DFT results

With r²SCAN, we obtain for Y2CuGa3 (space group #156) a plasma energy of 2.5 eV, a root mean square Fermi speed of 0.50 ×10⁶ m/s, a coupling weighted logarithmic mean phonon energy of 15 meV, a coupling weighted root mean square phonon energy of 17 meV, a lambda times mean square phonon energy of 54 meV² and a phonon energy below which half of lambda lies of 15 meV.
With r2SCAN+rVV10, we obtain for SnB2O3F2 (space group #157) (at 300 K) a frequency below which heat is carried (50%) of 60 cm-1 and a frequency below which heat is carried (90%) of 530 cm-1.
Calculations on LaPdSn (space group #189) with PBEsol + spin-orbit coupling yield a phonon-limited resistivity at 300 K of 47.0 μΩ cm.
With r²SCAN, we obtain for MgZn2-type SmRu2 (remark: without LO-TO splitting) a top optical phonon of 234 cm-1.